Calculated properties

* In5Ga3P6As2 in Pm, No. 6, neutral P-site vacancy (site 1 of 6), 32-atom simulation cell, with respect to the elemental phases: r²SCAN defect formation enthalpy ΔHf 2.42 eV
* BaPd2Bi3 in R-3m, No. 166, neutral C interstitial, 24-atom simulation cell, with respect to the elemental phases: GGA-PBEsol defect formation enthalpy ΔHf 4.80 eV
* Ge2BiGaTe5 in R3m, No. 160, neutral interstitial Bi, 36-atom simulation cell, with respect to the elemental phases: r²SCAN+rVV10 defect formation enthalpy ΔHf 0.39 eV
* Ti4Nb3Pd in Pmmm, No. 47, neutral Pd-on-Nb antisite (site 1 of 2), 32-atom simulation cell, with respect to the elemental phases: PET-MAD-S 1.6 (machine-learned potential) defect formation enthalpy ΔHf -1.31 eV
* Pb3TiSn2O9 in P3m1, No. 156, neutral Pb-site vacancy (site 1 of 3), 30-atom simulation cell, with respect to the elemental phases: MS1 (remark: doubtful: it includes the strain energy of another functional's geometry) defect formation enthalpy ΔHf 4.78 eV
* Mo3S3Se2Te in P1, No. 1, neutral Mo-site vacancy (next to 2 S, 2 Se and 2 Te), 36-atom simulation cell, with respect to the elemental phases: HSE06+D3(BJ) (remark: doubtful: it includes the strain energy of another functional's geometry) defect formation enthalpy ΔHf 6.04 eV
* HfZr2MoN4 in P3m1, No. 156, neutral interstitial N, 32-atom simulation cell, with respect to the elemental phases: PET-OMat-S (machine-learned potential) defect formation enthalpy ΔHf 1.94 eV
* Ga3As2Sb in P-4m2, No. 115, neutral Sb-site vacancy, 24-atom simulation cell, with respect to the elemental phases: GGA-PBEsol defect formation enthalpy ΔHf 2.45 eV
* InYAl2N4 in P3m1, No. 156, neutral Y-on-In antisite, (0001) biaxial strain ε = +3% (indexed on the ordered crystal's axes), 32 atoms per cell, elemental reference states: OFR2 (remark: doubtful: it includes the strain energy of another functional's geometry) defect formation enthalpy ΔHf -2.86 eV
* Zr2FeSi2 in C2/m, No. 12, neutral Fe-site vacancy, 30-atom simulation cell, with respect to the elemental phases: LDA (remark: doubtful: it includes the strain energy of another functional's geometry) defect formation enthalpy ΔHf 1.86 eV
* MnFeCo2Ni4 in P4mm, No. 99, neutral Fe-site vacancy, 32-atom simulation cell, with respect to the elemental phases: optPBE-vdW (remark: doubtful: it includes the strain energy of another functional's geometry) defect formation enthalpy ΔHf 1.61 eV
* ZrGe5N8 in I-4, neutral Ge vacancy (site 1 of 2), 28-atom cell, from the pure elements: r²SCAN defect formation enthalpy ΔHf 7.68 eV